Simulation summary

According to r2SCAN+rVV10, zinc indium selenide (space group #111) (at 300 K) has a phonon frequency below which 50% of the heat is carried for a grain size of 100 nm of 45 cm⁻¹ and a phonon frequency below which 90% of the heat is carried for a grain size of 100 nm of 84 cm⁻¹.